We ran PBE on Ta3Mn2C (P4132) and found that its largest single-site spin moment (m_max) is 2.460 μ_B. When tetragonal Na2MnGeS4 (I-42m, No. 121) (-1.2% biaxial strain in the (110) plane) is calculated with LDA, the largest single-site spin moment (m_max) is 4.541 μ_B. When tetragonal KBiV2O6 (P4mm, No. 99) is calculated with PBE+U, the largest single-site spin moment (m_max) is 1.030 μ_B. We ran vdW-DF-C09 on Fe5Co4Pd (P4/mmm) (-2% biaxial strain in the (001) plane) and found that its largest single-site spin moment (m_max) is 2.892 μ_B. When Ti4VAl2B3 (R-3m) is calculated with PBE, the largest single-site spin moment (m_max) is 0.000 μ_B. We ran revPBE on tetragonal Sr2AuCrO4 (P4/mmm, No. 123) (remark: not the ground state) and found that its largest single-site spin moment (m_max) is 2.861 μ_B. When triclinic CuFePt2F12 (P-1, No. 2) (-1.5% uniaxial strain along [100]) is calculated with AM05, the largest single-site spin moment (m_max) is 3.902 μ_B. When Ba2GdWO6 (I4/mmm) is calculated with PBE+U, the largest single-site spin moment (m_max) is 6.840 μ_B.